Within PBE+rVV10L, a sheet of TaWS4 (C2/m) (2 layers) is found to have a work function of 5.89 eV.

Gallium replacing silicon (Ga_Si) (site 2 of 2) in HfZrSi2O8 (I-4m2) (with 16.7% gallium) was studied in WC (remark: doubtful: the moment doesn't fit the electron count, so bands are partly filled on this k-mesh), where its total magnetization of the cell equals 0.747 μB and its largest local magnetic moment (spin contribution) equals 0.074 μB.

A neutral N vacancy (site 2 of 3) in Sc4AlN5 (R-3m) (40-atom cell, from the pure elements) was studied in PET-OMat-S (machine-learned potential), where its energy of formation equals 3.79 eV.

As measured, Ag (fcc, Fm-3m) has a work function of 4.3 eV. A (0001)-oriented surface of hcp silver (P6_3/mmc) (11.7 Å thick layer) was studied in PBE+D3(BJ) (remark: doubtful: the k-mesh, or the interpolation on it, may be too coarse), where its work function equals 4.46 eV.

Cd2HgS2Se (P3m1) was studied in HSE06, where its calculated width of the largest electronic gap close to E_F equals 1.055 eV and its calculated ε(lowest unoccupied) − ε(highest occupied) equals 1.055 eV.

A (11-20)-oriented surface of MgHgZnTe3 (P3m1) (6.7 Å thick layer) was studied in HSE06, where its VBM depth below vacuum equals 5.70 eV.

Within GGA-PBE, a sheet of Ge2SSe is found to have a VBM depth below vacuum of 4.75 eV.

Within r²SCAN, nitrogen replacing oxygen (N_O) (site 2 of 3) in Zr3GeO8 (Cmmm) (site fraction 1/16) is found to have a calculated ε(lowest unoccupied) − ε(highest occupied) of 1.556 eV.